Simulation summary

crystal & case & theory & remark & absolute difference in defect energy between the two domains [eV] \\
\hline
W in place of Hf at the 180° domain wall on (100) in polar orthorhombic (Pca21) HfO2 & with the tetragonal pattern kept and the polar layers in register, charge +2, defect at (0, 0, 0) of the non-polar parent's cell, one defect per 51 Å² of wall & r2SCAN on r2SCAN+rVV10 geometries & not checked against measurements; uncorrected for its images' field, which can attract the wall & 0.009 \\
Mg dopant on the Hf site at the 180° (100) domain wall in orthorhombic Pca2_1 HfO2 & tetragonal mode in phase across the wall, in-register polar layers, -2 charge state, defect position (0, 0, 0) in nonpolar parent cell units, one defect every 51 Å² of wall & PBEsol on r2SCAN+rVV10 geometries & not checked against measurements; uncorrected for its images' field, which can attract the wall & 0.005 \\